Simulation summary

formula & symmetry & case & functional & remark & ΔE$_{sub}$ [eV] \\
\hline
L12 CrPt$_{3}$ & - & Co substitutional on Cr (Co$_\text{Cr}$), 1 in every 8 substituted & DFT (PBEsol) & doubtful & 1.2 \\
ZnTe & Pmmn & In substituting for Zn (site 1 of 2), 1 in 12 & TM & doubtful: it includes the strain energy of another functional's geometry & 1.0 \\
Y$_{3}$Pd$_{4}$Ga$_{4}$ intermetallic & No. 12 & Sn substitutional on Ga (Sn$_\text{Ga}$), 1 in every 12 substituted & SevenNet-0 (machine-learned potential) & - & 0.1 \\
Ti3Nb13 & Amm2 & Hf substituting for Ti (next to 12 Nb and 2 Ti), 1 in 6 & MACE-MPA-0 (machine-learned potential) & - & 0.1 \\
Sc$_{3}$In intermetallic & No. 221 & Sn substitutional on In (Sn$_\text{In}$), 1 in every 8 substituted & SevenNet-0 (machine-learned potential) & - & -0.6 \\
Pd$_{9}$CuSn$_{2}$ intermetallic & No. 123 & Ni substitutional on Pd (Ni$_\text{Pd}$) (site 1 of 4), 1 in every 18 substituted & DFT (r2SCAN) & - & 0.2 \\
MgMoF$_{6}$ (magnesium molybdenum fluoride) & No. 12 & S substitutional on F (S$_\text{F}$) (site 1 of 2), 1 in every 24 substituted & vdW-DF-C09 & doubtful: it includes the strain energy of another functional's geometry & 3.6 \\
CsCrSe$_{2}$ (cesium chromium selenide) & No. 166 & P substitutional on Se (P$_\text{Se}$), 1 in every 14 substituted & r2SCAN+rVV10 & doubtful: it includes the strain energy of another functional's geometry & 2.0 \\
monoclinic Ga$_{2}$Se$_{3}$ & - & Mo substitutional on Ga (Mo$_\text{Ga}$) (site 1 of 2), 1 in every 12 substituted & PET-OMat-S (machine-learned potential) & - & 2.4 \\
Ti2Sn3S6Se4 & P3m1 & As substituting for Se (site 1 of 4), 1 in 12 & HSE06+D3(BJ) & doubtful: it includes the strain energy of another functional's geometry & 1.9 \\
ScHfTi$_{2}$Sb$_{2}$ (scandium hafnium titanium antimonide) & No. 107 & Ta substitutional on Ti (Ta$_\text{Ti}$), 1 in every 10 substituted & hybrid DFT (HSE06) & doubtful: it includes the strain energy of another functional's geometry & 0.3 \\
BaCu$_{6}$SeTe$_{6}$ & No. 3 & I substitutional on Te (I$_\text{Te}$) (site 2 of 4), 1 in every 12 substituted & r2SCAN+SOC & doubtful: it includes the strain energy of another functional's geometry & -0.3 \\